{"compound": "B_Si at the a-Ni0.50Si0.50/Si contact (plane 3, site 1, 4 Si neighbours, sample 1)", "method": "r2SCAN (unrelaxed)", "segregation energy from the bulk [eV]": -0.447, "shift of the electron barrier [eV]": 0.396}